r2SCAN+rVV10 predicts that LiBaLaTeO6 (R3, rhombohedral) has an enthalpy of formation of -2.59 eV/atom.